Within HSE06 hybrid DFT, CaPt$_2$ZnGe (P4/nmm) is found to have a formation enthalpy of -0.9 eV atom⁻¹.

Nb3B2 (P4/mbm) was studied in DFT (PBEsol), where its formation enthalpy equals -0.7 eV atom⁻¹.

Sc$_6$AlGaO (P4$_2$/mmc) was studied in OFR2 (remark: doubtful: it includes the strain energy of another functional's geometry), where its formation enthalpy equals -1.0 eV atom⁻¹.

ordered Sn$_{0.25}$Ge$_{0.75}$Te (R$\bar{3}$m) was studied in DFT-LDA (remark: doubtful: it includes the strain energy of another functional's geometry), where its formation enthalpy equals -0.1 eV atom⁻¹.

Mg$_2$NiCu (Fm$\bar{3}$m) was studied in DFT (PBEsol), where its formation enthalpy equals -0.1 eV atom⁻¹.

Within DFT (PBEsol), Ba$_2$Ag$_2$HfSe$_4$S (Cm) is found to have a formation enthalpy of -1.3 eV atom⁻¹.

Within PET-OMAD-S (machine-learned potential), Sn2Cd3Se2Te3 (C2/m) is found to have a formation enthalpy of -0.3 eV atom⁻¹.

Cu$_2$Bi (P6$_3$/mmc) was studied in PET-OMAD-S (machine-learned potential), where its formation enthalpy equals 0.3 eV atom⁻¹.

Within MACE-MPA-0+D3(BJ) (machine-learned potential), dehydroxylated pyrophyllite (Al$_2$Si$_4$O$_{11}$) is found to have a formation enthalpy of -3.0 eV atom⁻¹.

Within SevenNet-l3i5 (machine-learned potential), molybdenum triboride (R$\bar{3}$m) is found to have a formation enthalpy of -0.3 eV atom⁻¹.

Within DFT-LDA, Mg$_2$SO$_4$ (P2/c) (remark: doubtful: it includes the strain energy of another functional's geometry) is found to have a formation enthalpy of -1.8 eV atom⁻¹.

Nb$_3$SnGe$_5$ (C2) was studied in HSE06 hybrid DFT, where its formation enthalpy equals -0.3 eV atom⁻¹.

Within HSE06 hybrid DFT, Ba$_2$Mg$_4$Cu$_2$ZnCd (P4mm) is found to have a formation enthalpy of -0.1 eV atom⁻¹.

SnZrS$_3$Te (P3m1) was studied in PET-OMAD-S (machine-learned potential) (remark: doubtful: it includes the strain energy of another functional's geometry), where its formation enthalpy equals -0.9 eV atom⁻¹.

Within r²SCAN+SOC, La12Sn3Al (P4/mmm) is found to have a formation enthalpy of -0.5 eV atom⁻¹.

Mg$_2$Pt$_9$Ir (P4/mmm) was studied in r²SCAN+rVV10, where its formation enthalpy equals -0.4 eV atom⁻¹.

MgCo6GaC2 (Fm-3m) (spins ferromagnetic) was studied in r²SCAN-L (remark: doubtful: it includes the strain energy of another functional's geometry), where its formation enthalpy equals -0.1 eV atom⁻¹.

Cu$_4$CdSi$_2$S$_7$ (C2) was studied in HSE06 hybrid DFT, where its formation enthalpy equals -0.6 eV atom⁻¹.

Within MACE-MPA-0 (machine-learned potential), RuAu$_6$Al (P4/mmm) (remark: doubtful: it relaxed to a cell whose proportions differ from the given one's by over 8%) is found to have a formation enthalpy of 0.1 eV atom⁻¹.

Within SG4, monoclinic Nb$_6$C$_5$ (C2/m) is found to have a formation enthalpy of -0.7 eV atom⁻¹.

Within DFT (PBEsol), PbCuTiH$_6$ (F$\bar{4}$3m) is found to have a formation enthalpy of 0.2 eV atom⁻¹.

KIn$_3$As$_2$Se$_2$ (P$\bar{4}$m2) was studied in DFT (PBEsol), where its formation enthalpy equals -0.5 eV atom⁻¹.

Within DFT (PBEsol), Cu$_2$Al$_2$SiGeSe$_8$ (C2) is found to have a formation enthalpy of -0.5 eV atom⁻¹.

Within DFT (PBEsol), CuCo$_3$Ni$_2$ (Amm2) is found to have a formation enthalpy of 0.1 eV atom⁻¹.

Pr$_2$Ti$_2$O$_5$S$_2$ (I4/mmm) was studied in DFT (PBEsol), where its formation enthalpy equals -3.0 eV atom⁻¹.

C$_9$H$_{14}$F$_6$N$_2$O$_4$ (P2$_1$) was studied in SevenNet-0+D3(BJ) (machine-learned potential), where its formation enthalpy equals -0.8 eV atom⁻¹.

Within DFT (PBEsol), LaNiSn$_2$ (Cmcm) is found to have a formation enthalpy of -0.7 eV atom⁻¹.

Within BLYP, Zr$_2$AgAuZn$_4$ (Amm2) (remark: doubtful: it includes the strain energy of another functional's geometry) is found to have a formation enthalpy of -0.2 eV atom⁻¹.

Within r2SCAN meta-GGA, MgYCu$_4$ (F$\bar{4}$3m) is found to have a formation enthalpy of -0.2 eV atom⁻¹.

BiPTe$_3$ (R3m) was studied in optB86b-vdW (remark: doubtful: it includes the strain energy of another functional's geometry), where its formation enthalpy equals 0.0 eV atom⁻¹.

TaNi$_4$ (I4/m) was studied in RPA@r²SCAN, where its formation enthalpy equals -0.2 eV atom⁻¹.

BePb3S2Se2 (R3m) was studied in r²SCAN+rVV10 (remark: doubtful: it includes the strain energy of another functional's geometry), where its formation enthalpy equals -0.5 eV atom⁻¹.